First-principles data

| crystal | space group | system | theory | calculated bandgap [eV] |
|---|---|---|---|---|
| Rb2SnZn2Te4 (rubidium tin zinc telluride) | C2/m | (010) facet, 8.9 Å thick film | HSE | 1.73 |
| Rh6CuAl5 intermetallic | Cmmm | (010) facet, 12.6 Å thick film | GGA-PBEsol | 0.00 |
| ZrIrSi | - | (100) film, about 13 Å thick, with Sn for the outermost Si | HSE | 0.00 |
| Hg4CdS2Se3 (100) surface | Imm2 | 8.5 Å thick film | BEEF-vdW | 0.75 |
| NbPd2 | - | (110) film, about 9 Å thick, with Hf for the outermost Nb | HSE | 0.00 |
| Zr2Ti3Ge4 (zirconium titanium germanide) | P21/c | (010) facet, 13.8 Å thick film | HSE | 0.00 |
| VW3 intermetallic | Fm-3m | (110) facet, 8.8 Å thick film | GGA-PBEsol | 0.00 |
| Mg2CoBr6 (magnesium cobalt bromide) | P-31m | 2D sheet, number of layers: 2 | HSEsol | 3.62 |
| MgTiZn2 intermetallic | - | (110)-oriented slab, with a thickness of about 9 Å | HISS | 0.00 |
| Au2Ag4InSn3 | Amm2 | - | DFT-LDA | 0.00 |
| Au3Ag | P63/mmc | (0001) surface, 7.2 Å film | r²SCAN | 0.00 |
| Rh2B (rhodium boride) | - | (001)-oriented slab, about 8 Å thick, with gold in place of the outermost rhodium | vdW-DF3-opt2 | 0.00 |
| BeO2 (beryllium oxide) | Pa-3 | - | DD-r2SCANH | 8.23 |
| MgZn2Te3 (magnesium zinc telluride) | I-4m2 | (100) facet, 4.4 Å thick film | r2SCAN+D4 | 2.75 |
| HfCs2Cl4Br2 | C2/m | - | HSE | 5.04 |
| Sn4SbP2 | R-3m | - | HISS | 0.00 |